Computed values

amorphous InGaZnO₄ cooled from the melt at 270 K/ps, In atom (bonded to 4 O and 1 H; to 5 O without the defect; 2.17 Å from the defect) at an O vacancy holding two H (charge 0; as two H on metals; the missing O was bonded to 2 In, 1 Ga and 1 Zn; nearest metals Ga at 1.8 Å, In at 2.2 Å, In at 2.3 Å, Zn at 2.3 Å and In at 3.6 Å) / r2SCAN meta-GGA (remark: not checked against measurements; a learned potential made the glass; with the core hole its sign may differ) / In 1s BE shift (initial state only) vs. mean In BE of the defect-free film 0.40 eV / initial-state indium 1s core-electron binding energy minus that of the same atom without the defect 0.44 eV
amorphous In-Ga-Zn oxide (In:Ga:Zn = 4:2:3), In atom (bonded to 6 O; 2.78 Å from the defect) at interstitial H (charge -1; as a hydroxyl; nearest metals In at 2.6 Å, In at 2.7 Å, In at 2.8 Å, In at 2.8 Å and Zn at 3.1 Å) / r2SCAN meta-GGA (remark: not checked against measurements; a learned potential made the glass; it may ionize in a larger cell; metals trap two of the electrons, and in HSE06 such forms are almost never as stable as charge +1; includes a lasting rearrangement of the glass; without the cell's charged background, about 0.2 eV higher per unit of positive charge; with the core hole its sign may differ) / In 1s BE shift (initial state only) vs. mean In BE of the defect-free film -0.47 eV / initial-state indium 1s core-electron binding energy minus that of the same atom without the defect -0.04 eV
amorphous oxide with a metal composition of In:Ga:Zn = 10:1:1, In atom (with a share of the trapped electrons; neighbours O at 2.09, 2.15, 2.34 and 2.37 Å; nearest metal Zn at 3.14 Å; 1.75 Å from the defect) at an O vacancy (charge 0; the missing O was bonded to 2 In and 1 Zn; nearest metals In at 1.7 Å, In at 1.9 Å, Zn at 2.1 Å, In at 3.4 Å and In at 3.5 Å) / r2SCAN meta-GGA (remark: not checked against measurements; a learned potential made the glass; it may ionize in a larger cell; with the core hole its sign may differ) / In 1s BE shift (initial state only) vs. mean In BE of the defect-free film 0.01 eV / initial-state indium 1s core-electron binding energy minus that of the same atom without the defect 0.51 eV
amorphous In-Ga oxide (In:Ga = 1:2), In atom (neighbours O at 2.05, 2.16, 2.23, 2.28, 2.29, 2.33 and 2.56 Å; nearest metal Ga at 3.03 Å), defect-free, quenched sample 1 / r2SCAN meta-GGA (remark: not checked against measurements; a learned potential made the glass) / In 1s BE shift (initial state only) vs. mean In BE of the defect-free film -0.13 eV
amorphous In₂O₃, In atom (bonded to 6 O; 3.98 Å from the defect) at an O vacancy (charge +2; the missing O was bonded to 3 In; nearest metals In at 2.5 Å, In at 2.9 Å, In at 3.2 Å, In at 3.6 Å and In at 3.8 Å) / r2SCAN meta-GGA (remark: not checked against measurements; a learned potential made the glass; includes a lasting rearrangement of the glass; without the cell's charged background, about 0.2 eV higher per unit of positive charge; with the core hole its sign may differ) / In 1s BE shift (initial state only) vs. mean In BE of the defect-free film 0.00 eV / initial-state indium 1s core-electron binding energy minus that of the same atom without the defect -0.09 eV
amorphous oxide with a metal composition of In:Ga:Zn = 2:1:1, In atom (bonded to 5 O; 2.90 Å from the defect) at interstitial H (charge -1; as a hydroxyl; nearest metals Ga at 2.4 Å, In at 2.7 Å, In at 2.9 Å, Zn at 2.9 Å and In at 3.1 Å) / r2SCAN meta-GGA (remark: not checked against measurements; a learned potential made the glass; the structure isn't a minimum in HSE06; it may ionize in a larger cell; metals trap two of the electrons, and in HSE06 such forms are almost never as stable as charge +1; includes a lasting rearrangement of the glass; without the cell's charged background, about 0.2 eV higher per unit of positive charge; with the core hole its sign may differ) / In 1s BE shift (initial state only) vs. mean In BE of the defect-free film 0.15 eV / initial-state indium 1s core-electron binding energy minus that of the same atom without the defect -0.05 eV
amorphous oxide with a metal composition of In:Ga:Zn = 1:3:2, In atom (bonded to 6 O; 3.53 Å from the defect) at an O vacancy holding one H (charge -1; as H on metal; the missing O was bonded to 1 In and 2 Ga; nearest metals Ga at 1.5 Å, Ga at 1.7 Å, In at 2.7 Å, Zn at 3.1 Å and In at 3.5 Å) / r2SCAN meta-GGA (remark: not checked against measurements; a learned potential made the glass; metals trap two of the electrons, and in HSE06 such forms are almost never as stable as charge +1; without the cell's charged background, about 0.2 eV higher per unit of positive charge; with the core hole its sign may differ) / In 1s BE shift (initial state only) vs. mean In BE of the defect-free film -0.24 eV / initial-state indium 1s core-electron binding energy minus that of the same atom without the defect -0.18 eV
amorphous oxide with a metal composition of In:Ga:Zn = 2:2:1, In atom (neighbours O at 2.07, 2.08, 2.11, 2.22, 2.34 and 2.62 Å; nearest metal In at 3.24 Å), non-defective cell, melt-quench realization 4 / r2SCAN meta-GGA (remark: not checked against measurements; a learned potential made the glass) / In 1s BE shift (initial state only) vs. mean In BE of the defect-free film 0.16 eV
amorphous In-Zn mixed oxide with a molar In-to-Zn ratio of 2:1, In atom (bonded to 5 O; 3.26 Å from the defect) at interstitial H (charge -1; as a hydroxyl; nearest metals In at 2.5 Å, Zn at 2.6 Å, In at 2.7 Å, In at 2.9 Å and In at 2.9 Å) / r2SCAN meta-GGA (remark: not checked against measurements; a learned potential made the glass; it may ionize in a larger cell; metals trap two of the electrons, and in HSE06 such forms are almost never as stable as charge +1; includes a lasting rearrangement of the glass; without the cell's charged background, about 0.2 eV higher per unit of positive charge; with the core hole its sign may differ) / In 1s BE shift (initial state only) vs. mean In BE of the defect-free film -0.15 eV / initial-state indium 1s core-electron binding energy minus that of the same atom without the defect -0.14 eV
amorphous oxide with a metal composition of In:Ga:Zn = 3:1:2, In atom (bonded to 5 O; 2.67 Å from the defect) at interstitial H (charge +1; as a hydroxyl; nearest metals In at 2.6 Å, In at 2.7 Å, In at 2.8 Å, Ga at 2.8 Å and In at 2.9 Å) / r2SCAN meta-GGA (remark: not checked against measurements; a learned potential made the glass; without the cell's charged background, about 0.2 eV higher per unit of positive charge; with the core hole its sign may differ) / In 1s BE shift (initial state only) vs. mean In BE of the defect-free film 0.25 eV / initial-state indium 1s core-electron binding energy minus that of the same atom without the defect 0.25 eV
amorphous oxide with a metal composition of In:Ga:Zn = 5:1:3, In atom (bonded to 5 O and 1 H; to 6 O without the defect; 1.99 Å from the defect) at an O vacancy holding two H (charge +2; as one H on metal and a hydroxyl; the missing O was bonded to 2 In and 1 Zn; nearest metals In at 2.0 Å, In at 2.1 Å, Zn at 2.3 Å, In at 3.2 Å and Zn at 3.3 Å) / r2SCAN meta-GGA (remark: not checked against measurements; a learned potential made the glass; without the cell's charged background, about 0.2 eV higher per unit of positive charge; with the core hole its sign may differ) / In 1s BE shift (initial state only) vs. mean In BE of the defect-free film 0.41 eV / initial-state indium 1s core-electron binding energy minus that of the same atom without the defect 0.66 eV
amorphous In-Ga oxide (In:Ga = 3:1), In atom (bonded to 6 O; 3.21 Å from the defect) at an O vacancy (charge 0; the missing O was bonded to 1 In and 2 Ga; nearest metals Ga at 1.6 Å, Ga at 1.9 Å, In at 2.0 Å, Ga at 3.2 Å and In at 3.2 Å) / r2SCAN meta-GGA (remark: not checked against measurements; a learned potential made the glass; with the core hole its sign may differ) / In 1s BE shift (initial state only) vs. mean In BE of the defect-free film 0.21 eV / initial-state indium 1s core-electron binding energy minus that of the same atom without the defect -0.05 eV
amorphous oxide with a metal composition of In:Ga:Zn = 5:1:6, In atom (bonded to 5 O; to 6 O without the defect; 2.34 Å from the defect) at an O vacancy (charge +2; the missing O was bonded to 3 In; nearest metals In at 2.3 Å, In at 2.5 Å, In at 3.0 Å, In at 3.2 Å and In at 3.3 Å) / r2SCAN meta-GGA (remark: not checked against measurements; a learned potential made the glass; includes a lasting rearrangement of the glass; without the cell's charged background, about 0.2 eV higher per unit of positive charge; with the core hole its sign may differ) / In 1s BE shift (initial state only) vs. mean In BE of the defect-free film 0.42 eV / initial-state indium 1s core-electron binding energy minus that of the same atom without the defect 0.48 eV
amorphous oxide with a metal composition of In:Ga:Zn = 1:4:1, In atom (bonded to 6 O; 3.19 Å from the defect) at interstitial H (charge -1; as H on metal; nearest metals Ga at 1.6 Å, Ga at 2.9 Å, Ga at 3.1 Å, In at 3.2 Å and In at 3.2 Å) / r2SCAN meta-GGA (remark: not checked against measurements; a learned potential made the glass; usually not the lowest form at this charge; includes a lasting rearrangement of the glass; without the cell's charged background, about 0.2 eV higher per unit of positive charge; with the core hole its sign may differ) / In 1s BE shift (initial state only) vs. mean In BE of the defect-free film -0.73 eV / initial-state indium 1s core-electron binding energy minus that of the same atom without the defect -0.42 eV
amorphous oxide with a metal composition of In:Ga:Zn = 4:1:1, In atom (bonded to 6 O; 2.44 Å from the defect) at interstitial H (charge +1; as a hydroxyl; nearest metals In at 2.4 Å, In at 2.8 Å, In at 2.8 Å, In at 2.9 Å and Ga at 3.0 Å) / r2SCAN meta-GGA (remark: not checked against measurements; a learned potential made the glass; without the cell's charged background, about 0.2 eV higher per unit of positive charge; with the core hole its sign may differ) / In 1s BE shift (initial state only) vs. mean In BE of the defect-free film 0.38 eV / initial-state indium 1s core-electron binding energy minus that of the same atom without the defect 0.05 eV
amorphous In-Ga-Zn oxide (In:Ga:Zn = 3:1:1), In atom (bonded to 5 O; 3.04 Å from the defect) at interstitial H (charge +1; as a hydroxyl; nearest metals Ga at 2.6 Å, In at 2.6 Å, In at 2.6 Å, In at 3.0 Å and Zn at 3.2 Å) / r2SCAN meta-GGA (remark: not checked against measurements; a learned potential made the glass; without the cell's charged background, about 0.2 eV higher per unit of positive charge; with the core hole its sign may differ) / In 1s BE shift (initial state only) vs. mean In BE of the defect-free film 0.21 eV / initial-state indium 1s core-electron binding energy minus that of the same atom without the defect 0.03 eV
amorphous In-Zn oxide (In:Zn = 5:1), In atom (bonded to 5 O; to 6 O without the defect; 2.71 Å from the defect) at an O vacancy holding one H (charge -1; as H on metal; the missing O was bonded to 3 In; nearest metals In at 1.9 Å, In at 2.0 Å, In at 2.4 Å, In at 2.7 Å and Zn at 4.0 Å) / r2SCAN meta-GGA (remark: not checked against measurements; a learned potential made the glass; the structure isn't a minimum in HSE06; it may ionize in a larger cell; metals trap two of the electrons, and in HSE06 such forms are almost never as stable as charge +1; without the cell's charged background, about 0.2 eV higher per unit of positive charge; with the core hole its sign may differ) / In 1s BE shift (initial state only) vs. mean In BE of the defect-free film 0.24 eV / initial-state indium 1s core-electron binding energy minus that of the same atom without the defect 0.20 eV
amorphous oxide with a metal composition of In:Ga:Zn = 2:1:2, In atom (bonded to 5 O; to 6 O without the defect; 2.54 Å from the defect) at an O vacancy (charge 0; the missing O was bonded to 3 In; nearest metals In at 1.8 Å, In at 1.9 Å, In at 2.5 Å, In at 3.2 Å and Zn at 3.5 Å) / r2SCAN meta-GGA (remark: not checked against measurements; a learned potential made the glass; with the core hole its sign may differ) / In 1s BE shift (initial state only) vs. mean In BE of the defect-free film 0.48 eV / initial-state indium 1s core-electron binding energy minus that of the same atom without the defect 0.23 eV
amorphous In-Zn mixed oxide with a molar In-to-Zn ratio of 1:2, In atom (bonded to 5 O; 3.75 Å from the defect) at interstitial H (charge -1; as a hydroxyl; nearest metals Zn at 2.3 Å, Zn at 2.6 Å, Zn at 2.6 Å, Zn at 2.6 Å and Zn at 2.7 Å) / r2SCAN meta-GGA (remark: not checked against measurements; a learned potential made the glass; it may ionize in a larger cell; metals trap two of the electrons, and in HSE06 such forms are almost never as stable as charge +1; without the cell's charged background, about 0.2 eV higher per unit of positive charge; with the core hole its sign may differ) / In 1s BE shift (initial state only) vs. mean In BE of the defect-free film 0.00 eV / initial-state indium 1s core-electron binding energy minus that of the same atom without the defect -0.23 eV
amorphous In-Ga-Zn oxide (In:Ga:Zn = 1:1:2), In atom (bonded to 5 O; to 6 O without the defect; 3.47 Å from the defect) at an O vacancy holding one H (charge +1; as H on metal; the missing O was bonded to 3 In and 1 Zn; nearest metals Zn at 1.9 Å, In at 2.2 Å, In at 2.3 Å, In at 2.7 Å and Zn at 3.6 Å) / r2SCAN meta-GGA (remark: not checked against measurements; a learned potential made the glass; includes a lasting rearrangement of the glass; without the cell's charged background, about 0.2 eV higher per unit of positive charge; with the core hole its sign may differ) / In 1s BE shift (initial state only) vs. mean In BE of the defect-free film 0.15 eV / initial-state indium 1s core-electron binding energy minus that of the same atom without the defect 0.18 eV
amorphous In-Ga oxide (In:Ga = 1:1), In atom (bonded to 6 O; 3.73 Å from the defect) at an O vacancy holding two H (charge 0; as two H on metals; the missing O was bonded to 2 In and 1 Ga; nearest metals Ga at 1.9 Å, In at 2.1 Å, In at 2.2 Å, Ga at 3.6 Å and In at 3.7 Å) / r2SCAN meta-GGA (remark: not checked against measurements; a learned potential made the glass; with the core hole its sign may differ) / In 1s BE shift (initial state only) vs. mean In BE of the defect-free film -0.15 eV / initial-state indium 1s core-electron binding energy minus that of the same atom without the defect -0.06 eV
amorphous In-Ga-Zn oxide (In:Ga:Zn = 3:2:1), In atom (bonded to 5 O; 3.48 Å from the defect) at an O vacancy (charge 0; the missing O was bonded to 2 In and 2 Ga; nearest metals In at 2.1 Å, In at 2.1 Å, Ga at 2.1 Å, Ga at 2.4 Å and In at 3.5 Å) / r2SCAN meta-GGA (remark: not checked against measurements; a learned potential made the glass; with the core hole its sign may differ) / In 1s BE shift (initial state only) vs. mean In BE of the defect-free film -0.26 eV / initial-state indium 1s core-electron binding energy minus that of the same atom without the defect -0.02 eV